DFT results

Within PBEsol on HSE06 geometries, Bi on Ga's site in β-Ga2O3 (C2/m) (charge +1, spin 1/2, on the Ga site with 6 O at a mean 2.00 Å, about Cs symmetry) is found to have a spin population summed over all Bi atoms of 0.19 electrons, a spin population summed over all Ga atoms of 0.06 electrons and a spin population summed over all O atoms of 0.75 electrons.
Within HSE, Bi on Si's site next to Pt on Si's site in diamond cubic Si (Fd-3m) (charge 0, spin 1/2, about Cs symmetry) (remark: the ground state is unsure) is found to have a spin population summed over all Bi atoms of 0.14 electrons, a spin population summed over all Pt atoms of 0.26 electrons and a spin population summed over all Si atoms of 0.60 electrons.